a Ge dangling bond (backed by three Ge) near the interface of HfO2 on Ge(001), 0.7 Å into the Ge from interface 2, the lower (001) face of Ge against HfO2, total charge 0, reaction: among the atoms of Ge• + HCl, a step that breaks Ge-Ge, Hf-O and O-H and forms Ge-H and Hf-Cl | r²SCAN+rVV10 (remark: one path at one site in one model; a more direct path may be much lower; more than one step, with one saddle converged; r2SCAN's zero-point terms may not suit the hybrids; not checked against measurements) | transition-state energy relative to the isolated neutral dangling bond and gas-phase HCl 0.14 eV
Si₂Ge≡Si• centre near the interface of SiO2 on Si0.5Ge0.5(001) pseudomorphically strained to Si, 0.8 Å into the Si0.5Ge0.5 from interface 2, total charge 0, reaction: Si• + HCl → Si-Cl + H | RPBE (remark: one path at one site in one model; a route with other bond changes is lower; the released atom ends up bonded, not free; more than one step, with one saddle converged; not checked against measurements) | transition-state energy relative to the isolated neutral dangling bond and gas-phase HCl 2.25 eV